Computed values

Sc-doped GaP (F-43m, 7.7×10²⁰ cm⁻³, 3.12% of Ga sites substituted), periodic array of neutral dopants, at the undoped r2SCAN lattice, no spin-orbit coupling by LAK on r²SCAN geometries (remark: not checked against measurements) -> mean energy of the Sc d level in the conduction band (above the valence band edge) 2.58 eV, bottom of the Sc d level in the conduction band (above the valence band edge) 2.16 eV, top of the Sc d level in the conduction band (above the valence band edge) 3.57 eV, filling of the Sc d level in the conduction band 0.0 %, share on Sc of the Sc d level in the conduction band 49 %
gaseous SnS, name: tin monosulfide by binary-encounter-Bethe (BEB) theory on G0W0 levels//ωB97X-D3(BJ) (remark: not checked against measurements) -> total electron-impact ionization cross section at 10 eV 0.305 Å², total electron-impact ionization cross section at 12 eV 1.64 Å², total electron-impact ionization cross section at 15 eV 3.44 Å², total electron-impact ionization cross section at 20 eV 5.75 Å², total electron-impact ionization cross section at 30 eV 8.19 Å², total electron-impact ionization cross section at 50 eV 9.21 Å²
hydroxylated monoclinic ZrO2(-111), with 4.5 bridging OH per nm², Br atom (in Br3Zr; bonded to Zr, and to Zr of the surface; accepting an H bond from O) of the adsorbed product of the step O-H* + ZrBr4 → O-ZrBr3* + HBr, coverage 0.75 per nm² by r²SCAN ΔSCF on r²SCAN+rVV10 geometries (remark: its lab check passed, but had no case like this; the product may have lower forms) -> core-level Br 3d5/2 binding energy (from the vacuum level of the adsorbate-free surface, calibrated to one measured line) 73.57 eV
adlayer of ZrCp on Al-terminated D023-ZrAl3(110), 2.45 nm² cell by optB88-vdW//rev-vdW-DF2 (remark: not checked against measurements) -> mean formation energy per adsorbate (3.7 per nm², against Zr(s), CH4(g) and H2(g)) 3.78 eV, mean formation energy per adsorbate (4.1 per nm², against Zr(s), CH4(g) and H2(g)) 3.98 eV
third intermediate in the aqueous cleavage of the Si-O bond of Si(OH)3-OH by H2PO4⁻, 3 further explicit waters, etchant at 1 mol/L, associative path; at this point: adduct by B3LYP-D4/C-PCM -> Si-O distance (bond to the leaving group) 1.970 Å
amorphous In-Ga-Zn oxide (In:Ga:Zn = 2:3:1), O atom (of a hydroxyl; neighbours Zn at 2.02 Å (which has 4 O), In at 2.19 Å (6 O), In at 2.25 Å (6 O); H at 1.017 Å; 1.02 Å from the defect) at interstitial H (charge +1; as a hydroxyl; nearest metals Ga at 2.5 Å, In at 2.6 Å, Zn at 2.7 Å, In at 2.8 Å and Ga at 2.8 Å), 1 eV broadening, energy scale calibrated to ZnO's measured peak by LAK with a full core hole on r²SCAN geometries (remark: such values missed their lab check; a learned potential made the glass) -> onset of the O K-edge absorption (where the cross-section reaches 0.25 Mb) 533.19 eV, centroid of the O K-edge absorption (over 528 to 548 eV) 539.78 eV, peak energy of the O K-edge absorption (1st of 2 peaks) 534.4 eV, peak energy of the O K-edge absorption (2nd of 2 peaks) 539.0 eV
amorphous mixed oxide of indium, gallium and zinc in the atomic proportions 2:1:1, Ga atom (with a share of the trapped electrons; neighbours O at 1.88, 2.01, 2.02 and 2.04 Å; nearest metal Ga at 2.64 Å; 1.94 Å from the defect) at an O vacancy with one H 2.1 Å away (charge -1; as H on metal; the missing O was bonded to 2 Ga and 1 Zn; the metals nearest to the vacant site are Ga at 1.6 Å, Zn at 1.9 Å, Ga at 1.9 Å, Ga at 2.7 Å and Zn at 3.4 Å) by HSE06 ΔSCF on r²SCAN geometries (remark: not checked against measurements; a learned potential made the glass; it may ionize in a larger cell; metals trap two of the electrons, and in HSE06 such forms are almost never as stable as charge +1; without the cell's charged background, about 0.2 eV higher per unit of positive charge) -> core-level Ga 2p binding-energy shift (relative to its element's mean in the defect-free film) -0.29 eV
gallium arsenide, Ga-Ga pair (Ga_As–Ga_As), charge 0, spin 1, about Cs symmetry, nucleus: Ga with 4 As at 2.45 to 2.47 Å, 6.13 Å from the atom with the most spin by r²SCAN on HSE06 geometries (remark: the ground state is unsure; the isotropic part lacks core polarization; in a test radical the isotropic part was over 25% off the all-electron value) -> isotropic ⁶⁹Ga hyperfine coupling a 27.2 MHz, axial ⁶⁹Ga hyperfine coupling b (A∥ = a + 2b) 6.44 MHz
gaseous PMe2(NHtBu), name: (tert-butylamino)dimethylphosphine by binary-encounter-Bethe (BEB) theory on G0W0 levels//ωB97X-D3(BJ) (remark: this method missed its lab check) -> peak total electron-impact ionization cross section 24.9 Å²
gallium phosphide, Te-Zn pair (Te_P–Zn_Ga), charge 0, atom: Zn with 3 P at 2.32 Å and 1 Te at 2.65 Å, part of the defect by PBEsol ΔSCF on r²SCAN geometries (remark: such values missed their lab check, which had only other elements; one k-point can split like atoms by about 0.3 eV) -> core-level Zn 2p binding-energy shift (relative to Zn on Ga's site at charge -1) 0.52 eV
a-Si2N2O (1.7 NH2 nm⁻², 3.4 OH nm⁻², 3.4 NH nm⁻²), etch step (*NH)2(*O)SiF + HF(g) + NH3(g) → (*NH)2SiF2 + *OH + NH3(g) (HF breaking the Si-O back bond, with NH3 as the proton's relay), at the Si that starts bonded to F at 1.59, O at 1.64, N at 1.69 and N at 1.71 Å, whose 1.64 Å bond breaks, 1.18 nm² cell by RPBE//r²SCAN+rVV10 (remark: not checked against measurements; a proton is already shared or passed in the adsorbed state; one patch of a glass that a learned potential made; one site of one small amorphous model; the surface is metastable, as it has a lower form) -> co-adsorption energy of both molecules before reaction (negative if bound) -0.84 eV
inward N diffusion step at the CoSi(100) surface terminated by Co and Si, 1.3 N atoms/nm², from its most stable site up to 2.15 Å deep to that 2.15 to 4.3 Å deep by r²SCAN+rVV10 + harmonic transition-state theory on rescaled rev-vdW-DF2 geometries and vibrations (remark: not checked against measurements; the slab may have a lower magnetic state; a lower route may have been missed) -> log10 of the rate constant in s⁻¹ (200 °C) -7.3, log10 of the rate constant in s⁻¹ (300 °C) -3.7, log10 of the rate constant in s⁻¹ (400 °C) -1.2
a 4-atom Au cluster on monolayer 1T-SnS2, lowest form found, unreacted with the surface by PBEsol (remark: the same calculation in r2SCAN+rVV10 missed its lab check) -> energy per atom relative to the bulk metal 1.30 eV, binding energy per atom against free atoms (positive if bound) 2.43 eV, energy to split into adsorbed clusters of 2 and 2 atoms 1.20 eV
La solute at the Σ9(114)[1-10] STGB in bcc Mo, one solute atom per 0.84 nm² by PBEsol (remark: only its sign in r2SCAN was checked against measurements) -> Rice-Wang change in the work of separation per solute atom (negative if embrittling) (solute at its most stable site on either fracture surface) -1.98 eV
unpassivated Ir(111) surface, reaction WF6 → WF5* + F* (dissociative adsorption), 1.02 nm² cell by rev-vdW-DF2//r²SCAN+rVV10 (remark: r2SCAN+rVV10 missed its lab check on barriers; the saddle may be that of another motion) -> activation barrier (from the adsorbed state) 0.82 eV, transition-state energy (relative to the separated reactants) 0.57 eV, reverse barrier 0.09 eV, overall barrier (largest rise from any state to a later one) 0.82 eV
dmap adsorbed on Al/Ni-terminated NiAl(110) precovered with 2.4 dmap per nm², 1.64 nm² cell, dmap: 1-dimethylamino-2-propoxide by r²SCAN+rVV10//rev-vdW-DF2 (remark: the same calculation in rev-vdW-DF2 missed its lab check on clean surfaces; the layer rearranges into a higher form than its reference, and a lower one may exist; the layer has a lower arrangement that the search missed) -> formation energy (against CH4(g), H2O(g), NH3(g) and H2(g)) 4.71 eV